Calculated properties

When an ordered monolayer of the thiol C6H6S (R-SH → RS* + H*, R = phenyl, H* on a surface anion) on bare α-Al2O3(0001) (3.41 molecules per nm², 2 per cell) is calculated with optB88-vdW on rev-vdW-DF2 geometries (remark: this kind of calculation missed its lab check; such changes were mostly too negative), the Φ_coated − Φ_uncoated (step in E_vac at zero band bending) is 0.00 eV. We ran RPBE ΔSCF on r2SCAN+rVV10 geometries on a C atom (in C14H17Ru; bonded to H, 2 C and Ru, and to Ru of the surface; one of 2 alike) of the adsorbed product of the step Ru(EtCp)2 → C14H17Ru* + H* (Ru(EtCp)2 dissociates at a C-H bond of an ethyl's CH3) on adsorbate-free Ru(0001) (adsorbed at an areal density of 0.99/nm²) (remark: not checked against measurements; the product may have lower forms) and found that its shift in carbon 1s binding energy from that of carbon bonded to H, 2 C and Ru in gaseous bis(ethylcyclopentadienyl)ruthenium, 1.43, 1.43 and 2.18 Å from its non-hydrogen neighbors, once the adsorbate-free surface's work function is added is 0.26 eV. We ran RPBE//r2SCAN+rVV10 on the ligand transfer F* + NbCl5 → Cl* + NbFCl4, which hands Cl to a top Hf atom (originally bonded to 5 F and 3 O) on fluorinated (-111) surface of monoclinic HfO2 with 18.3 F atoms per nm² (simulation cell with a 1.31 nm² cross-section parallel to the surface) (remark: r2SCAN+rVV10 missed its lab check on barriers; a higher saddle may lie on the way; the starting site has a lower form; the surface is metastable, as it has a lower form; this method's largest rise lies between other states) and found that its barrier height measured from the adsorbed state is 0.90 eV, its transition-state energy relative to the separated reactants is 1.88 eV and its reverse activation energy from the adsorbed products is 1.64 eV. When an intact O2 molecule in the interstitial space of amorphous In–Ga–Zn oxide (In/Ga/Zn = 2/1/3) (adjacent to a void, where the 0 charge state is a spin-triplet O2 molecule with one O coordinated to Zn at 2.15 Å and the other to no cation) is calculated with DFT-HSE06 (remark: a learned potential made the glass; not checked against measurements, and a related check on crystals missed; one site in one model), the correlation energy U including structural relaxation is 0.72 eV.